First-principles data

Task: estimate the r2SCAN+rVV10 result for PuAuBi2 (P4/nmm, #129).
Answer: average QTAIM atomic volume of Pu 22.2 Å3, average QTAIM atomic volume of Au 22.8 Å3 and average QTAIM atomic volume of Bi 29.5 Å3

Q: What does DFT-r2SCAN give for ZrIr4Si2 (Pnma, #62)?
A: The average QTAIM atomic volume of Zr is 11.9 Å3, the average QTAIM atomic volume of Ir is 18.4 Å3 and the average QTAIM atomic volume of Si is 8.1 Å3.

Q: What does r2SCAN+rVV10 give for Ba6AsTe2I3 (C2/m, #12)?
A: The average QTAIM atomic volume of Ba is 30.8 Å3, the average QTAIM atomic volume of As is 48.1 Å3, the average QTAIM atomic volume of Te is 54.2 Å3 and the average QTAIM atomic volume of I is 53.6 Å3.

Q: What does DFT-r2SCAN give for Mg3HfIr4 (P4/mmm, #123)?
A: The average QTAIM atomic volume of Mg is 4.8 Å3, the average QTAIM atomic volume of Hf is 11.6 Å3 and the average QTAIM atomic volume of Ir is 24.2 Å3.

Task: estimate the DFT-r2SCAN result for LiMgCl3 (C2/m).
Answer: average QTAIM atomic volume of Li 3.7 Å3, average QTAIM atomic volume of Mg 5.5 Å3 and average QTAIM atomic volume of Cl 31.0 Å3

Q: What does r2SCAN+rVV10 give for LiSrAlSb2 (P3m1, #156)?
A: The average QTAIM atomic volume of Li is 3.8 Å3, the average QTAIM atomic volume of Sr is 20.7 Å3, the average QTAIM atomic volume of Al is 12.4 Å3 and the average QTAIM atomic volume of Sb is 50.9 Å3.

Q: What does DFT-r2SCAN give for MnCo4Ga3 (Pmmm)?
A: The average QTAIM atomic volume of Mn is 10.5 Å3, the average QTAIM atomic volume of Co is 12.1 Å3 and the average QTAIM atomic volume of Ga is 11.7 Å3.

Q: What does r2SCAN+U+rVV10 give for PbHgMnCl6 (P-31c)?
A: The average QTAIM atomic volume of Pb is 24.5 Å3, the average QTAIM atomic volume of Hg is 19.6 Å3, the average QTAIM atomic volume of Mn is 11.2 Å3 and the average QTAIM atomic volume of Cl is 30.3 Å3.